Computed values

When a MnTaTi$_2$(110) slab [P4/mmm, No. 123] (4.2 Å thick film) is calculated with optB88-vdW (remark: doubtful: it includes the strain energy of another functional's geometry), the E$_{surf}$ is 2.20 J/m^2.

We ran LDA on Nb substituting for Sb in Sb2Se2Te [R-3m] (1 in 14) (remark: doubtful: the moment doesn't fit the electron count, so bands are partly filled on this k-mesh) and found that its total spin moment per cell is 1.899 μB and its largest atomic spin magnetic moment is 0.836 μB.